PBEsol+DMFT run on niobium monoxide (NbO) in Pm-3m finished: largest lasting moment of a d shell in the paramagnet = 0.108 μB, largest instantaneous moment of a d shell = 1.578 μB
SOGGA run on Cs3PtO4 in I4/mmm, (100) surface, 16.8 Å film finished: work function = 4.08 eV
MACE-MPA-0 (machine-learned potential) run on ordered Ga0.4Al0.6P in Cm finished: volume = 20.8 Å³/atom
HSE06 run on Bi3SbS6, (110) film, about 8 Å thick (on the ordered crystal's own axes), with Te for the outermost S finished: ionization potential = 5.32 eV
r²SCAN run on Hf2ZrVMn2Si4 in Cm finished: transverse speed of sound in a polycrystal = 3.562 km/s, elastic Debye temperature = 475.4 K
LDA run on Y2TiMnGa2B in Cm finished: density of states within about 0.4 eV of the Fermi level = 0.908 states/eV per atom, spin polarisation near the Fermi level = -15.44 %, largest spin moment on one atom = 2.072 μB
PET-OMat-S (machine-learned potential) run on ordered Mg0.4Zn0.6S0.2Se0.8 in R3m, (11-20) slab, 8.0 Å slab finished: surface energy = 0.34 J/m2
r²SCAN run on intermetallic ScAuZn in P-62m finished: formation energy = -0.68 eV/atom